Within r2SCAN+D3(BJ), a sheet of GaAlS3 is found to have an electron affinity of 3.65 eV.

Within HSE06, a sheet of PbAt2 in R-3m (1 layer) is found to have an electron affinity of 3.68 eV.